With DFT-PBE, we obtain for Li4RuCo3O8 (#166) a calculated density of 5.223 g/cm³, an average nearest-neighbor distance ⟨d_NN⟩ of 1.998 angstrom, a lattice constant a of 5.830 angstrom, a cell parameter along the c axis of 14.05 angstrom and an average Ru-site bond length (6 nearest neighbors) of 2.035 angstrom. With DFT-PBE, we obtain for cubic perovskite SrFeO3 (#221) (AFM, alternating (111) planes) a calculated density of 5.518 g/cm³ and an average nearest-neighbor distance ⟨d_NN⟩ of 2.091 angstrom. In experiments on SrFeO3 (perovskite, Pm-3m), the density is 5.488 g/cm³ (from unit-cell volume). Calculations on low quartz (SiO2) with DFT-r2SCAN yield a calculated density of 2.627 g/cm³, an average nearest-neighbor distance ⟨d_NN⟩ of 1.612 angstrom, a lattice constant a of 4.925 angstrom, a cell parameter along the c axis of 5.423 angstrom and a shortest interatomic distance involving Si of 1.612 angstrom. Experiment gives it a density of 2.65 g/cm³ (β-quartz (low-temperature, trigonal), 298 K) and a = 4.914, c = 5.406 Å (α-quartz, 300 K). With DFT-PBEsol, we obtain for Ga3O4Cl (#123) a calculated density of 5.108 g/cm³, an average nearest-neighbor distance ⟨d_NN⟩ of 2.101 angstrom, a lattice constant a of 3.556 angstrom, a cell parameter along the c axis of 7.935 angstrom and an avg. 1NN shell distance (Ga site) of 2.033 angstrom.